Calculated properties

* MnSbSe4 [P2/m, No. 10], at 600 K: r²SCAN+rVV10 (remark: metallic, and in good metals electrons carry most of the heat; the lattice part leaves out scattering by electrons, so may be too high) lattice thermal conductivity κL of an individual 100 nm crystallite along the a axis 0.39 W m-1 K-1, grain-interior phonon thermal conductivity parallel to b at 100 nm grain size 3.7 W m-1 K-1, single-grain lattice thermal conductivity κl (c axis, 100 nm grain) 3.1 W m-1 K-1
* In4Sn3O12 [P1], at 300 K: r2SCAN meta-GGA lattice thermal conductivity κL of an individual 100 nm crystallite along the a axis 2.4 W m-1 K-1, grain-interior phonon thermal conductivity parallel to b at 100 nm grain size 2.3 W m-1 K-1, single-grain lattice thermal conductivity κl (c axis, 100 nm grain) 2.3 W m-1 K-1
* Ba2CuO2Se [P4/mmm, No. 123], at 300 K: r2SCAN meta-GGA lattice thermal conductivity κL of an individual 100 nm crystallite along the a axis 4.0 W m-1 K-1, grain-interior phonon thermal conductivity parallel to b at 100 nm grain size 4.0 W m-1 K-1, single-grain lattice thermal conductivity κl (c axis, 100 nm grain) 1.7 W m-1 K-1
* RbV(HPO3)2 [Cmc2_1, No. 36], at 300 K: r²SCAN+U lattice thermal conductivity κL of an individual 100 nm crystallite along the a axis 2.5 W m-1 K-1, grain-interior phonon thermal conductivity parallel to b at 100 nm grain size 2.5 W m-1 K-1, single-grain lattice thermal conductivity κl (c axis, 100 nm grain) 0.94 W m-1 K-1
* TaNiS5 [Cmcm, No. 63], at 600 K: r²SCAN+rVV10 (remark: metallic, and in good metals electrons carry most of the heat; the lattice part leaves out scattering by electrons, so may be too high) lattice thermal conductivity κL of an individual 100 nm crystallite along the a axis 8.3 W m-1 K-1, grain-interior phonon thermal conductivity parallel to b at 100 nm grain size 0.67 W m-1 K-1, single-grain lattice thermal conductivity κl (c axis, 100 nm grain) 4.0 W m-1 K-1
* TiVO4 [Cm], at 600 K: r²SCAN+U lattice thermal conductivity κL of an individual 100 nm crystallite along the a axis 3.3 W m-1 K-1, grain-interior phonon thermal conductivity parallel to b at 100 nm grain size 5.6 W m-1 K-1, single-grain lattice thermal conductivity κl (c axis, 100 nm grain) 6.2 W m-1 K-1
* Gd2SnS5 [Pbam, No. 55], at 300 K: r2SCAN meta-GGA lattice thermal conductivity κL of an individual 100 nm crystallite along the a axis 1.7 W m-1 K-1, grain-interior phonon thermal conductivity parallel to b at 100 nm grain size 2.2 W m-1 K-1, single-grain lattice thermal conductivity κl (c axis, 100 nm grain) 3.4 W m-1 K-1
* NaY3SiS7 [P6_3, No. 173], at 300 K: r2SCAN meta-GGA lattice thermal conductivity κL of an individual 100 nm crystallite along the a axis 1.4 W m-1 K-1, grain-interior phonon thermal conductivity parallel to b at 100 nm grain size 1.4 W m-1 K-1, single-grain lattice thermal conductivity κl (c axis, 100 nm grain) 1.9 W m-1 K-1
* Ag2MnCr2S6 [C2/m], at 300 K: r2SCAN meta-GGA lattice thermal conductivity κL of an individual 100 nm crystallite along the a axis 5.9 W m-1 K-1, grain-interior phonon thermal conductivity parallel to b at 100 nm grain size 5.7 W m-1 K-1, single-grain lattice thermal conductivity κl (c axis, 100 nm grain) 3.3 W m-1 K-1
* CsVF4 [P2/c, No. 13], at 300 K: r²SCAN+U lattice thermal conductivity κL of an individual 100 nm crystallite along the a axis 1.7 W m-1 K-1, grain-interior phonon thermal conductivity parallel to b at 100 nm grain size 0.66 W m-1 K-1, single-grain lattice thermal conductivity κl (c axis, 100 nm grain) 1.8 W m-1 K-1
* Lu15ScO24 [C2, No. 5], at 300 K: r2SCAN meta-GGA lattice thermal conductivity κL of an individual 100 nm crystallite along the a axis 4.6 W m-1 K-1, grain-interior phonon thermal conductivity parallel to b at 100 nm grain size 4.8 W m-1 K-1, single-grain lattice thermal conductivity κl (c axis, 100 nm grain) 4.8 W m-1 K-1
* FeIn2S4 [I-42m], at 300 K: r²SCAN+rVV10 lattice thermal conductivity κL of an individual 100 nm crystallite along the a axis 4.2 W m-1 K-1, grain-interior phonon thermal conductivity parallel to b at 100 nm grain size 4.2 W m-1 K-1, single-grain lattice thermal conductivity κl (c axis, 100 nm grain) 3.8 W m-1 K-1